First-principles data

Compound, Space group, Theory, Intraband plasma frequency [eV], rms Fermi velocity ⟨v_F²⟩^(1/2) [×10⁵ m/s], ρ_0λ product [×10⁻¹⁶ Ω m²], Minimum plasma frequency [eV], Largest principal plasma frequency [eV], Resistivity–mean free path product along the best axis [×10⁻¹⁶ Ω m²]
monoclinic Zn2RhNi6, C2/m, r2SCAN meta-GGA, 4.58, 3.22, 9.96, 4.41, 4.75, 9.42